DFT results

Compound, Symmetry, Case, Functional, Remark, E_vac − E_VBM [eV]
(11-20) ordered CdS0.5Se0.5 surface, P3m1, 6.3 Å thin film, HSE06@PBE, -, 6.54
(010) HgCd5S6 surface, Cm, 18.9 Å thin film, PBE0@PBE, -, 6.85
(100) AlNO4 surface, I-4, 9.2 Å thin film, r2SCAN+rVV10, -, 7.72
InGaS2, R3m, "sheet, 2 layers", PBEsol+D3, doubtful, 6.36